compound	case	theory	remark	removal energy (at the easiest site found, with any ligands taken from the surface) [eV]
initially bare 4H-SiC(11-20) after adsorption of 3.7 Br per nm²	removal of one surface atom as SiBr(g), cell area 1.07 nm²	rev-vdW-DF2//r²SCAN+rVV10	not checked against measurements; an upper bound	4.56
initially bare Ge(100), with buckled dimers (p(2×2)), after adsorbing 12.5 I per nm²	removal of one surface atom as GeI4(g), 1.28 nm² cell	HSE06//r²SCAN+rVV10	not checked against measurements; a lower structure may exist; a rebuilt layer, which a real surface needn't reach; an upper bound	0.60
initially clean SrO-terminated tetragonal SrTiO3(001) slab with 5.0 HBr per square nanometre adsorbed	removal of one surface atom as SrBr2(g), cell area 1.21 nm²	HSE06//r²SCAN+rVV10	not checked against measurements; a rebuilt layer, which a real surface needn't reach; an upper bound	2.83
GaN(10-10), with one F on each top Ga and one H on each top N, after adsorbing 1.0 HF per nm²	removal of one surface atom as GaF3(g), 0.99 nm² cell	r²SCAN+rVV10	not checked against measurements; an upper bound	4.41
O-adsorbed Ir(100) (θ = 13.6 O/nm², initially adsorbate-free surface)	removal of one surface atom as IrO3(g), cell area 1.18 nm²	r²SCAN+rVV10	not checked against measurements; an upper bound	4.60
rearranged form of bare C54-TiSi2(001), after adsorbing 30.6 F per nm²	removal of one surface atom as SiF4(g), cell area 1.57 nm²	r²SCAN+rVV10	not checked against measurements; a rebuilt layer, which a real surface needn't reach; an upper bound	0.60
Si(111) with each top Si singly capped by OH, 0.9 OH per nm² of which are replaced by Cl	removal of one surface atom as SiCl(g), cell area 1.15 nm²	RPBE//r²SCAN+rVV10	not checked against measurements; an upper bound	5.04
rearranged form of fluorinated α-Al2O3(1-102), with terminal F and bridging F, after replacing 3.3 O per nm² by 2 F each	removal of one surface atom as AlF3(g), cell area 1.22 nm²	HSE06//r²SCAN+rVV10	not checked against measurements; a rebuilt layer, which a real surface needn't reach; an upper bound	2.85
Cl-adsorbed Au(100) (θ = 11.9 Cl/nm², initially adsorbate-free surface)	removal of one surface atom as AuCl2(g), cell area 1.34 nm²	rev-vdW-DF2//r²SCAN+rVV10	not checked against measurements; a rebuilt layer, which a real surface needn't reach; an upper bound	1.97
initially bare ZrN(100) after substitution of 7.2 N per nm², each by 3 F	removal of one surface atom as ZrF4(g), cell area 0.84 nm²	r²SCAN+rVV10	not checked against measurements; a rebuilt layer, which a real surface needn't reach; an upper bound; its electronic state is in doubt	3.07
clean C(100)-(2×1) surface of diamond, with symmetric dimers, after uptake of 11.9 Cl atoms/nm²	removal of one surface atom as CCl4(g), cell area 1.01 nm²	RPBE//r²SCAN+rVV10	not checked against measurements; an upper bound; its electronic state is in doubt; r2SCAN+rVV10's magnetism here may be an artefact	-0.43
fluorinated anatase TiO2(001) with 4.7 terminal F per nm², after adsorption of 4.7 HF per nm²	removal of one surface atom as H2O(g), cell area 1.28 nm²	r²SCAN+rVV10	not checked against measurements; a rebuilt layer, which a real surface needn't reach; an upper bound	1.27
initially bare Si0.5Ge0.5(100), with buckled dimers (p(2×2)), after adsorbing 6.5 H per nm²	removal of one surface atom as SiH4(g), 1.23 nm² cell	HSE06//r²SCAN+rVV10	not checked against measurements; an upper bound; one random arrangement of the alloy	4.03
initially bare α-MoO3(010), after adsorbing 5.4 HF per nm²	removal of one surface atom as H2O(g), 1.29 nm² cell	rev-vdW-DF2//r²SCAN+rVV10	not checked against measurements; a rebuilt layer, which a real surface needn't reach; an upper bound; the slab may be too thin	0.86
O-covered InP(110) at a coverage of 2.0 O atoms/nm², starting from the clean surface	removal of one surface atom as PO(g), cell area 1.47 nm²	rev-vdW-DF2//r²SCAN+rVV10	not checked against measurements; a rebuilt layer, which a real surface needn't reach; an upper bound	4.58
initially bare HfN(100), after adsorbing 14.7 F per nm²	removal of one surface atom as HfF(g), 0.81 nm² cell	RPBE//r²SCAN+rVV10	not checked against measurements; a rebuilt layer, which a real surface needn't reach; an upper bound; r2SCAN+rVV10's magnetism here may be an artefact	6.24
initially bare rutile GeO2(110), after adsorbing 3.7 HBr per nm²	removal of one surface atom as GeBr4(g), 1.07 nm² cell	r²SCAN+rVV10	not checked against measurements; an upper bound; sensitive to the slab's thickness	4.87
Br-covered GaAs(110) at a coverage of 4.4 Br atoms/nm², starting from the clean surface	removal of one surface atom as GaBr(g), cell area 1.35 nm²	RPBE//r²SCAN+rVV10	not checked against measurements; a rebuilt layer, which a real surface needn't reach; an upper bound	1.81
HCl-covered Cu2O(111) (14.5 HCl/nm², initially bare)	removal of one surface atom as CuCl(g), cell area 1.24 nm²	HSE06//r²SCAN+rVV10	not checked against measurements; a rebuilt layer, which a real surface needn't reach; an upper bound	1.23
(2×1) O/W(110) surface (1/2 ML O in 3-fold hollows) with an additional 10.6 adsorbed Cl per nm²	removal of one surface atom as WCl5(g), cell area 1.13 nm²	RPBE//r²SCAN+rVV10	not checked against measurements; a rebuilt layer, which a real surface needn't reach; an upper bound	-1.42
initially bare NbN(100), after adsorbing 5.2 H per nm²	removal of one surface atom as NbH(g), 0.78 nm² cell	rev-vdW-DF2//r²SCAN+rVV10	not checked against measurements; a rebuilt layer, which a real surface needn't reach; an upper bound	8.46
S-adsorbed Al(100) (θ = 18.9 S/nm², initially adsorbate-free surface)	removal of one surface atom as Al(g), cell area 1.27 nm²	r²SCAN+rVV10	not checked against measurements; a rebuilt layer, which a real surface needn't reach; an upper bound	5.51
initially clean amorphous InGaZnO4 after adsorption of 6.0 HBr/nm²	removal of one surface atom as ZnBr2(g), cell area 1.16 nm²	r²SCAN+rVV10	not checked against measurements; a rebuilt layer, which a real surface needn't reach; an upper bound; one patch of a glass that a learned potential made	2.43
hydroxylated m-ZrO2(001) (7.5 bridging OH/nm²) after adsorption of 7.5 HF/nm²	removal of one surface atom as ZrF4(g), cell area 1.07 nm²	RPBE//r²SCAN+rVV10	not checked against measurements; a rebuilt layer, which a real surface needn't reach; an upper bound	1.63